compound & functional & ideal work of separation (W$_{sep}$) [J/m²] & minimum distance across the interface d$_{min}$ [Å] & interfacial dipole [eV] \\
\hline
monoclinic YTaO$_{4}$ (001)/cubic MgS (100) stack & r2SCAN+rVV10 & 1.48 & 2.01 & 0.0144 \\